Computed values

r2SCAN run on CdSiPAs [I212121] finished: calculated largest gap near EF = 1.499 eV, calculated electronic gap between occupied and empty levels = 1.499 eV